Within r²SCAN+rVV10, BaCuTe₂Se₄ (I4̄2m) is found to have an average Bader charge of Ba of 1.48 e, an average Bader charge of Cu of 0.44 e, an average Bader charge of Te of 0.34 e and an average Bader charge of Se of -0.65 e.